[DD-RSH-CAM] Sr4Br7Cl (space group Pm): theoretical band gap Eg = 7.4 eV
[r²SCAN] rock-salt quicklime (space group Fm-3m), +1.6% uniaxial deformation along [110], cell otherwise fixed: theoretical band gap Eg = 4.2 eV; vs measured: unstrained CaO (Fm-3m): band gap 6.9 eV (direct, optical)
[HSE06] zinc-blende ZnSe: theoretical band gap Eg = 2.4 eV; vs measured: band gap 2.67 eV (cubic, 300 K)
[r2SCAN+rVV10] Ti5Mo (space group Cmmm): theoretical band gap Eg = 0.0 eV
[HSE06] AsNO (space group P3_2): theoretical band gap Eg = 3.9 eV
[HSE06] TiTa7 (space group P4/mmm): theoretical band gap Eg = 0.0 eV
[PBEsol] CrRh3 (space group Pm-3m): theoretical band gap Eg = 0.0 eV
[PBE0-1/3] Ag2HgSnS3Se (space group Cm), -1% axial strain in the [010] direction: theoretical band gap Eg = 2.0 eV
[DSH] NaAuBaTeSe (space group P2): theoretical band gap Eg = 3.3 eV
[LDA] InGa2N2Sb (space group Imm2): theoretical band gap Eg = 0.0 eV
[LDA] Ti3TaIn2 (space group P4/mmm), at 2.5 GPa: theoretical band gap Eg = 0.0 eV
[HSE06] TiNi2Al3 (space group P-3m1): theoretical band gap Eg = 0.0 eV
[evGW0@r2SCAN] HBr phase III (space group Cmc21), at 0.5 GPa: theoretical band gap Eg = 8.2 eV
[revM06] Al5NP3As (space group R3m): theoretical band gap Eg = 2.2 eV
[r²SCAN] ordered PbS0.8Se0.2 (space group I4/mmm): theoretical band gap Eg = 0.6 eV
[HSE06] Sr2Mn3As2O2 (space group I-4m2): theoretical band gap Eg = 0.0 eV